DFT results

Ca2LaNi2 intermetallic [C2/c, #15]
functional: r2SCAN meta-GGA
ω_p: 2.09 eV
rms electron group velocity at E_F: 2.51 ×10⁵ m/s
ρ_0λ product: 30.5 ×10⁻¹⁶ Ω m²
minimum plasma energy ħω_p: 1.92 eV
ω_p,max: 2.20 eV
electrical resistivity times electron mean free path (ρ·λ) for transport along the best axis: 27.5 ×10⁻¹⁶ Ω m²

TaZnAl4 intermetallic [Pmmm, #47]
functional: r2SCAN meta-GGA
ω_p: 5.64 eV
rms electron group velocity at E_F: 7.99 ×10⁵ m/s
ρ_0λ product: 13.3 ×10⁻¹⁶ Ω m²
minimum plasma energy ħω_p: 3.47 eV
ω_p,max: 7.90 eV
electrical resistivity times electron mean free path (ρ·λ) for transport along the best axis: 7.06 ×10⁻¹⁶ Ω m²

Y5In2Ga2 [Cmce]
functional: r2SCAN meta-GGA
ω_p: 1.93 eV
rms electron group velocity at E_F: 2.25 ×10⁵ m/s
ρ_0λ product: 33.9 ×10⁻¹⁶ Ω m²
minimum plasma energy ħω_p: 1.64 eV
ω_p,max: 2.19 eV
electrical resistivity times electron mean free path (ρ·λ) for transport along the best axis: 25.7 ×10⁻¹⁶ Ω m²

V4Mo2Ru3 [P-3m1]
functional: r2SCAN meta-GGA
ω_p: 4.74 eV
rms electron group velocity at E_F: 3.30 ×10⁵ m/s
ρ_0λ product: 8.11 ×10⁻¹⁶ Ω m²
minimum plasma energy ħω_p: 4.39 eV
ω_p,max: 5.37 eV
electrical resistivity times electron mean free path (ρ·λ) for transport along the best axis: 7.52 ×10⁻¹⁶ Ω m²

Ti6C5O [C2/m]
functional: r2SCAN meta-GGA
ω_p: 4.55 eV
rms electron group velocity at E_F: 5.57 ×10⁵ m/s
ρ_0λ product: 13.6 ×10⁻¹⁶ Ω m²
minimum plasma energy ħω_p: 4.43 eV
ω_p,max: 4.71 eV
electrical resistivity times electron mean free path (ρ·λ) for transport along the best axis: 12.8 ×10⁻¹⁶ Ω m²

La2Cu3Ga5 intermetallic [Ibam, #72]
functional: r2SCAN meta-GGA
ω_p: 4.29 eV
rms electron group velocity at E_F: 5.62 ×10⁵ m/s
ρ_0λ product: 16.1 ×10⁻¹⁶ Ω m²
minimum plasma energy ħω_p: 4.08 eV
ω_p,max: 4.45 eV
electrical resistivity times electron mean free path (ρ·λ) for transport along the best axis: 15.3 ×10⁻¹⁶ Ω m²

Ba2Mg3Zn4 intermetallic [Cmce, #64]
functional: r2SCAN meta-GGA
ω_p: 2.69 eV
rms electron group velocity at E_F: 3.52 ×10⁵ m/s
ρ_0λ product: 26.1 ×10⁻¹⁶ Ω m²
minimum plasma energy ħω_p: 2.56 eV
ω_p,max: 2.93 eV
electrical resistivity times electron mean free path (ρ·λ) for transport along the best axis: 23.6 ×10⁻¹⁶ Ω m²

LaAg2Al intermetallic [Pnma, #62]
functional: r2SCAN meta-GGA
ω_p: 2.30 eV
rms electron group velocity at E_F: 2.84 ×10⁵ m/s
ρ_0λ product: 28.5 ×10⁻¹⁶ Ω m²
minimum plasma energy ħω_p: 2.25 eV
ω_p,max: 2.35 eV
electrical resistivity times electron mean free path (ρ·λ) for transport along the best axis: 26.7 ×10⁻¹⁶ Ω m²

Y6PdGe2 (yttrium palladium germanide) [P-62m, #189]
functional: r2SCAN meta-GGA
ω_p: 1.78 eV
rms electron group velocity at E_F: 2.05 ×10⁵ m/s
ρ_0λ product: 38.2 ×10⁻¹⁶ Ω m²
minimum plasma energy ħω_p: 1.16 eV
ω_p,max: 2.60 eV
electrical resistivity times electron mean free path (ρ·λ) for transport along the best axis: 20.3 ×10⁻¹⁶ Ω m²

Ti2PdZn intermetallic [I4/mmm, #139]
functional: r2SCAN meta-GGA
ω_p: 5.35 eV
rms electron group velocity at E_F: 4.63 ×10⁵ m/s
ρ_0λ product: 8.46 ×10⁻¹⁶ Ω m²
minimum plasma energy ħω_p: 5.24 eV
ω_p,max: 5.40 eV
electrical resistivity times electron mean free path (ρ·λ) for transport along the best axis: 8.00 ×10⁻¹⁶ Ω m²

CuAlTiS4 [Imma]
functional: r2SCAN meta-GGA
ω_p: 0.39 eV
rms electron group velocity at E_F: 1.98 ×10⁵ m/s
ρ_0λ product: 690 ×10⁻¹⁶ Ω m²
minimum plasma energy ħω_p: 0.32 eV
ω_p,max: 0.45 eV
electrical resistivity times electron mean free path (ρ·λ) for transport along the best axis: 528 ×10⁻¹⁶ Ω m²

YMn2Si (yttrium manganese silicide) [R3m, #160]
functional: r2SCAN meta-GGA
ω_p: 1.68 eV
rms electron group velocity at E_F: 2.11 ×10⁵ m/s
ρ_0λ product: 40.7 ×10⁻¹⁶ Ω m²
minimum plasma energy ħω_p: 1.05 eV
ω_p,max: 1.92 eV
electrical resistivity times electron mean free path (ρ·λ) for transport along the best axis: 30.2 ×10⁻¹⁶ Ω m²

Sr2In3Ge [Cm]
functional: r2SCAN meta-GGA
ω_p: 3.03 eV
rms electron group velocity at E_F: 5.23 ×10⁵ m/s
ρ_0λ product: 30.0 ×10⁻¹⁶ Ω m²
minimum plasma energy ħω_p: 2.29 eV
ω_p,max: 3.63 eV
electrical resistivity times electron mean free path (ρ·λ) for transport along the best axis: 22.9 ×10⁻¹⁶ Ω m²

LaSc [Cmcm]
functional: r2SCAN meta-GGA
ω_p: 1.29 eV
rms electron group velocity at E_F: 1.99 ×10⁵ m/s
ρ_0λ product: 63.3 ×10⁻¹⁶ Ω m²
minimum plasma energy ħω_p: 0.97 eV
ω_p,max: 1.50 eV
electrical resistivity times electron mean free path (ρ·λ) for transport along the best axis: 47.9 ×10⁻¹⁶ Ω m²

SrLa3Rh8 intermetallic [R3m, #160]
functional: r2SCAN meta-GGA
ω_p: 3.62 eV
rms electron group velocity at E_F: 4.25 ×10⁵ m/s
ρ_0λ product: 16.8 ×10⁻¹⁶ Ω m²
minimum plasma energy ħω_p: 3.27 eV
ω_p,max: 3.79 eV
electrical resistivity times electron mean free path (ρ·λ) for transport along the best axis: 15.6 ×10⁻¹⁶ Ω m²

ScPdCuSn intermetallic [F-43m, #216]
functional: r2SCAN meta-GGA
ω_p: 4.33 eV
rms electron group velocity at E_F: 6.00 ×10⁵ m/s
ρ_0λ product: 16.1 ×10⁻¹⁶ Ω m²

BaPdGa4 [Pmma]
functional: r2SCAN meta-GGA
ω_p: 4.35 eV
rms electron group velocity at E_F: 7.37 ×10⁵ m/s
ρ_0λ product: 20.0 ×10⁻¹⁶ Ω m²
minimum plasma energy ħω_p: 3.89 eV
ω_p,max: 4.81 eV
electrical resistivity times electron mean free path (ρ·λ) for transport along the best axis: 17.2 ×10⁻¹⁶ Ω m²

Mg3VIr4 [P4/mmm]
functional: r2SCAN meta-GGA
ω_p: 4.89 eV
rms electron group velocity at E_F: 4.87 ×10⁵ m/s
ρ_0λ product: 12.4 ×10⁻¹⁶ Ω m²
minimum plasma energy ħω_p: 2.19 eV
ω_p,max: 5.79 eV
electrical resistivity times electron mean free path (ρ·λ) for transport along the best axis: 9.06 ×10⁻¹⁶ Ω m²

Y6GeS5 [C2/m, #12]
functional: r2SCAN meta-GGA
ω_p: 5.01 eV
rms electron group velocity at E_F: 7.55 ×10⁵ m/s
ρ_0λ product: 15.4 ×10⁻¹⁶ Ω m²
minimum plasma energy ħω_p: 4.89 eV
ω_p,max: 5.18 eV
electrical resistivity times electron mean free path (ρ·λ) for transport along the best axis: 14.7 ×10⁻¹⁶ Ω m²

Ni5Al [Cmmm]
functional: r2SCAN meta-GGA
ω_p: 4.73 eV
rms electron group velocity at E_F: 3.91 ×10⁵ m/s
ρ_0λ product: 10.5 ×10⁻¹⁶ Ω m²
minimum plasma energy ħω_p: 4.38 eV
ω_p,max: 5.09 eV
electrical resistivity times electron mean free path (ρ·λ) for transport along the best axis: 9.39 ×10⁻¹⁶ Ω m²

YZr2Ga4 intermetallic [I4/mmm, #139]
functional: r2SCAN meta-GGA
ω_p: 3.86 eV
rms electron group velocity at E_F: 4.04 ×10⁵ m/s
ρ_0λ product: 14.3 ×10⁻¹⁶ Ω m²
minimum plasma energy ħω_p: 3.24 eV
ω_p,max: 4.87 eV
electrical resistivity times electron mean free path (ρ·λ) for transport along the best axis: 9.28 ×10⁻¹⁶ Ω m²

Y6Sb3AsS2 [C2/m, #12]
functional: r2SCAN+rVV10
ω_p: 3.84 eV
rms electron group velocity at E_F: 7.10 ×10⁵ m/s
ρ_0λ product: 23.9 ×10⁻¹⁶ Ω m²
minimum plasma energy ħω_p: 3.68 eV
ω_p,max: 3.92 eV
electrical resistivity times electron mean free path (ρ·λ) for transport along the best axis: 22.9 ×10⁻¹⁶ Ω m²

tetragonal trirutile CrTa2O6
functional: r2SCAN+U
ω_p: 1.84 eV
rms electron group velocity at E_F: 2.62 ×10⁵ m/s
ρ_0λ product: 41.1 ×10⁻¹⁶ Ω m²
minimum plasma energy ħω_p: 0.98 eV
ω_p,max: 2.14 eV
electrical resistivity times electron mean free path (ρ·λ) for transport along the best axis: 31.2 ×10⁻¹⁶ Ω m²

Hf3CN2 [P-3m1, #164]
functional: r2SCAN meta-GGA
ω_p: 7.48 eV
rms electron group velocity at E_F: 9.94 ×10⁵ m/s
ρ_0λ product: 8.98 ×10⁻¹⁶ Ω m²
minimum plasma energy ħω_p: 7.32 eV
ω_p,max: 7.57 eV
electrical resistivity times electron mean free path (ρ·λ) for transport along the best axis: 8.83 ×10⁻¹⁶ Ω m²

MnRhZn4 [Immm]
functional: r2SCAN meta-GGA
ω_p: 3.58 eV
rms electron group velocity at E_F: 5.61 ×10⁵ m/s
ρ_0λ product: 22.7 ×10⁻¹⁶ Ω m²
minimum plasma energy ħω_p: 2.72 eV
ω_p,max: 4.79 eV
electrical resistivity times electron mean free path (ρ·λ) for transport along the best axis: 13.1 ×10⁻¹⁶ Ω m²

La4Sb3Se [P2/c, #13]
functional: r2SCAN+rVV10
ω_p: 3.05 eV
rms electron group velocity at E_F: 6.38 ×10⁵ m/s
ρ_0λ product: 34.4 ×10⁻¹⁶ Ω m²
minimum plasma energy ħω_p: 2.97 eV
ω_p,max: 3.14 eV
electrical resistivity times electron mean free path (ρ·λ) for transport along the best axis: 32.6 ×10⁻¹⁶ Ω m²

Hf3TaFe8 intermetallic [R3m, #160]
functional: r2SCAN meta-GGA
ω_p: 3.52 eV
rms electron group velocity at E_F: 3.68 ×10⁵ m/s
ρ_0λ product: 15.3 ×10⁻¹⁶ Ω m²
minimum plasma energy ħω_p: 3.42 eV
ω_p,max: 3.57 eV
electrical resistivity times electron mean free path (ρ·λ) for transport along the best axis: 14.9 ×10⁻¹⁶ Ω m²

Ba2SrZn3 intermetallic [P4/mmm, #123]
functional: r2SCAN meta-GGA
ω_p: 4.37 eV
rms electron group velocity at E_F: 5.99 ×10⁵ m/s
ρ_0λ product: 16.1 ×10⁻¹⁶ Ω m²
minimum plasma energy ħω_p: 4.02 eV
ω_p,max: 4.54 eV
electrical resistivity times electron mean free path (ρ·λ) for transport along the best axis: 14.4 ×10⁻¹⁶ Ω m²

Mg4Cu2In5 [P2/m]
functional: r2SCAN meta-GGA
ω_p: 6.56 eV
rms electron group velocity at E_F: 10.2 ×10⁵ m/s
ρ_0λ product: 12.4 ×10⁻¹⁶ Ω m²
minimum plasma energy ħω_p: 5.69 eV
ω_p,max: 7.61 eV
electrical resistivity times electron mean free path (ρ·λ) for transport along the best axis: 10.0 ×10⁻¹⁶ Ω m²

Y2Rh2Sn [C2/c]
functional: r2SCAN meta-GGA
ω_p: 2.92 eV
rms electron group velocity at E_F: 3.14 ×10⁵ m/s
ρ_0λ product: 19.6 ×10⁻¹⁶ Ω m²
minimum plasma energy ħω_p: 2.23 eV
ω_p,max: 3.44 eV
electrical resistivity times electron mean free path (ρ·λ) for transport along the best axis: 14.9 ×10⁻¹⁶ Ω m²

Ba2Ag4Sn3Sb (barium silver tin antimonide) [P-4m2, #115]
functional: r2SCAN meta-GGA
ω_p: 4.05 eV
rms electron group velocity at E_F: 6.05 ×10⁵ m/s
ρ_0λ product: 19.0 ×10⁻¹⁶ Ω m²
minimum plasma energy ħω_p: 2.69 eV
ω_p,max: 4.59 eV
electrical resistivity times electron mean free path (ρ·λ) for transport along the best axis: 15.0 ×10⁻¹⁶ Ω m²

Ta8Nb intermetallic [I4/mmm, #139]
functional: r2SCAN meta-GGA
ω_p: 8.01 eV
rms electron group velocity at E_F: 5.95 ×10⁵ m/s
ρ_0λ product: 4.80 ×10⁻¹⁶ Ω m²
minimum plasma energy ħω_p: 7.73 eV
ω_p,max: 8.54 eV
electrical resistivity times electron mean free path (ρ·λ) for transport along the best axis: 4.14 ×10⁻¹⁶ Ω m²